First-principles data

At the HSE level, a (11$\bar{2}$0)-oriented Ti$_4$AuInC$_2$ surface (P$\bar{6}$m2) (film thickness 7.7 Å) shows a density of states within about 0.2 eV of the Fermi energy of 0.466 states/eV per atom. At the r²SCAN level, a (001)-oriented Y$_6$CoCu$_5$ surface (Immm) (film thickness 7.2 Å) (remark: doubtful) shows a density of states within about 0.2 eV of the Fermi energy of 0.818 states/eV per atom.